DFT results

Calculations on TmZn2 in Imma, #74 with DFT-r2SCAN yield a one-dimensional rms displacement of Tm atoms at 298 K of 0.087 angstrom and a one-dimensional rms displacement of Zn atoms at 298 K of 0.093 angstrom.